Simulation summary

GaN (gallium nitride), complex formed by a fluorine interstitial and a phosphorus-for-nitrogen substitution, charge +1, atom: Ga with 4 N at 1.89 to 2.42 Å and 1 F at 1.94 Å, 1.9 Å from the defect; PBEsol ΔSCF on r²SCAN geometries (remark: such values missed their lab check, which had only other elements); core-level Ga 2p binding-energy shift (relative to the perfect crystal) 0.93 eV
free-standing GeO₂(110) thin film (rutile, P42/mnm, 4 cation layers), 2×1 cell, with 2 × (O replaced by 2 F) on each face per 36 Å² cell; r²SCAN+rVV10 (remark: not checked against measurements); effective coordination number in cation layer 1 (counted from the surface, mean of both faces) 5.8; effective coordination number in cation layer 2 (counted from the surface, mean of both faces) 6.0
non-crystalline ZrSiO₄, reaction Zr-O + H2O → Zr-OH + H-O of one molecule with one Zr-O bond, at one representative 2.23 Å Zr–O bond, attacked Zr coordinated by 7 O, leaving O by 4 Zr at 97°, 109° and 140° to that bond; rev-vdW-DF2 on r²SCAN+rVV10 geometries (remark: the same calculation in r2SCAN+rVV10 missed its lab check on reaction energies; a learned potential made the glass; other bonds change too; the search is unsure in glasses with a metal; the attacked bond doesn't fully break); reaction energy (from the free gas and the empty glass, negative if favourable) 0.88 eV
Co at the (11-24)[1-100] symmetric tilt grain boundary in hcp Ru, one solute atom per 0.65 nm²; RPBE (remark: only its sign in r2SCAN was checked against measurements); Rice-Wang change in the work of separation per solute atom (negative if embrittling) (solute at its most stable site on either fracture surface) -0.34 eV
dissociative electron attachment to gas-phase InHI yielding I⁻ and InH; ωB97M-V//ωB97X-D3(BJ) (remark: not checked against measurements); thermochemical threshold energy at 0 K -1.39 eV
a-InGaZnO (In:Ga:Zn = 5:1:3), O atom (bonded to 3 In and 1 Zn at 2.08 to 2.23 Å), defect-free, melt-quenched sample 1; r²SCAN with semicore states (remark: such values missed their lab check; a learned potential made the glass); quadrupole coupling C_Q of ¹⁷O -3.67 MHz
V_O in a-In-Zn-O (In:Zn = 5:1), mean for O sites in In3Zn1 coordination; r²SCAN (remark: a learned potential made the glass; not checked against measurements); energy relative to the average O site (charge +2) -0.02 eV
LiTaO3 (R3c), LiNbO3-type structure, in hydrostatic tension; r²SCAN (remark: on a coarse k-mesh that may miss the band edges); band gap (at r2SCAN's highest stress) 4.05 eV
clean molybdenum (110) surface, FC6H4NH2 adsorbed, slab cell with a surface area of 1.12 nm²; transition-state theory on r²SCAN+rVV10; Arrhenius activation energy of molecular desorption (250 °C) 3.30 eV; log10 of the prefactor of molecular desorption in s⁻¹ (250 °C) 19.2; log10 of the rate constant of molecular desorption in s⁻¹ (150 °C) -20.1; log10 of the rate constant of molecular desorption in s⁻¹ (250 °C) -12.6; log10 of the rate constant of molecular desorption in s⁻¹ (350 °C) -7.5; log10 of the rate constant of molecular desorption in s⁻¹ (450 °C) -3.9
melt-quenched amorphous InGaZnO₄ (quench rate 3 K/ps), Zn atom (neighbours O at 1.97, 2.01, 2.05 and 2.06 Å; nearest metal Zn at 2.79 Å; 4.61 Å from the defect) at an O vacancy (charge +1; the missing O was bonded to 1 Ga and 3 Zn; nearest metals Ga at 1.9 Å, Zn at 2.1 Å, Zn at 2.8 Å, Zn at 3.1 Å and Ga at 3.3 Å); LAK on r²SCAN geometries (remark: not checked against measurements; a learned potential made the glass; it may ionize in a larger cell; the isotropic part lacks core polarization; this form is never the stable one in HSE06); isotropic ⁶⁷Zn hyperfine coupling 13.5 MHz; principal ⁶⁷Zn hyperfine value (smallest in size) 12.7 MHz; principal ⁶⁷Zn hyperfine value (middle in size) 13.1 MHz; principal ⁶⁷Zn hyperfine value (largest in size) 14.7 MHz
gas-phase dissociation SeH(NMe2)⁻ (in loosely held pieces) → Se(NMe2) + H⁻; ωB97M-V//ωB97X-D3(BJ) (remark: not checked against measurements); dissociation energy at 0 K 2.42 eV
*TiF₄ + *AlI₃ → *AlFI₃ + *TiF₃ on Al-terminated Al₃Ti(110); optB88-vdW//rev-vdW-DF2 (remark: the same calculation in rev-vdW-DF2 missed its lab check; only an estimate, as no saddle converged; further bonds break past the saddle); activation barrier from the separately adsorbed reactants 2.33 eV
MoF₆ adsorbed on the hydroxylated monoclinic HfO₂ (1̄11) surface (2.3 terminal OH/nm² and 2.3 bridging OH/nm²), molecular adsorbate, areal density 0.76 nm⁻²; r²SCAN+rVV10 (remark: partly dissociated, with a bond stretched by over 18%); deformation energy of the surface 3.16 eV; deformation energy of the adsorbate 5.47 eV; interaction energy of the deformed adsorbate and surface -11.43 eV; nonlocal dispersion term of the adsorption energy -0.55 eV
amorphous oxide of In and Zn in the atomic ratio 1:1, O atom (bonded to 1 In and 3 Zn at 1.94 to 2.23 Å), defect-free, melt-quenched sample 4; LAK on r²SCAN geometries (remark: such values missed their lab check; a learned potential made the glass; the sign means little, as η is near 1); quadrupole coupling C_Q of ¹⁷O -1.85 MHz
Zr-substituted perovskite CaTiO₃ (5 Zr on Ti sites per 8 formula units), SG P1, 1 SQS cell, unstressed; r²SCAN+rVV10 (remark: not checked against measurements); mean bond length of Ca 2.445 Å; shortest bond of Ca 2.296 Å; effective coordination number of Ca 6.7; largest displacement of Ca from its ideal site 0.37 Å; mean bond length of Ti 1.953 Å; shortest bond of Ti 1.858 Å
OsLa₃ (Pnma, No. 62), c < a < b setting; r²SCAN; lattice constant a 7.385 Å; lattice constant b 9.998 Å; lattice constant c 6.801 Å